{"formula": "Ca6Bi3O2", "sg": "I4/mmm", "xc": "r²SCAN+rVV10", "calculated band gap Eg [eV]": 0.0}
{"formula": "FeIr2", "sg": "Immm", "case": "B_i defect", "xc": "r2SCAN", "B binding energy (one added atom) [eV]": -0.48, "ΔV on adding one B atom [Å3]": 9.0, "B-induced change in net cell magnetic moment (one atom added) [μB]": 1.49}
{"formula": "AlCr4Te8", "sg": "F-43m", "xc": "r2SCAN", "density ρ [g cm⁻³]": 5.75, "formation energy ΔEcp relative to the most competing phases [meV atom⁻¹]": 13, "cohesive energy of the solid [eV atom⁻¹]": 3.20, "electronic DOS g(EF) [per eV per atom]": 0.40}
{"formula": "Ti3Zn3N", "sg": "Fd-3m", "xc": "r²SCAN+rVV10", "elastic shear modulus [GPa]": 103, "Young's modulus (Y) [GPa]": 254}
{"formula": "O6Sc3Y", "sg": "P21/m", "case": "start: r²SCAN", "xc": "GW (G0W0@r²SCAN)", "calculated band gap Eg [eV]": 4.9}
{"formula": "η-OTi3Zn3(110) surface", "xc": "PBEsol", "surface energy per unit area [J m-2]": 2.0}
{"formula": "blossite (copper pyrovanadate)", "xc": "r2SCAN", "density ρ [g cm⁻³]": 4.03, "formation energy ΔEcp relative to the most competing phases [meV atom⁻¹]": 8, "cohesive energy of the solid [eV atom⁻¹]": 5.25, "lab value": "density = 3.969 g/cm³ (α, single crystal, measured density)"}
{"formula": "B10Ba4ClF2NaO18(100) surface", "sg": "P21/c", "xc": "r2SCAN", "surface energy per unit area [J m-2]": 0.7}